Computed values

| Compound | Space group | System | Theory | Work function [eV] |
|---|---|---|---|---|
| trigonal Sn$_2$Sc$_6$O(0001) | P-3m1 | film thickness 20.4 Å | HSE06 | 3.89 |
| hexagonal MoZnN$_2$(11-20) | P6$_3$mc | film thickness 5.8 Å | optB88-vdW | 4.16 |